OH-terminated amorphous HfO2 (6.7 OH nm⁻²), C atom (bonded to 2 H and O, and to O of the surface) of intact adsorbed HCHO, θ = 0.84 nm⁻² | PBEsol ΔSCF on r2SCAN+rVV10 geometries (remark: not checked against measurements; one small patch, and a learned potential made the glass; at best metastable, as a reacted form is lower; a bond of the surface opens) | C 1s binding energy shift relative to C bonded to 2 H and O in gas-phase HCHO: -1.63 eV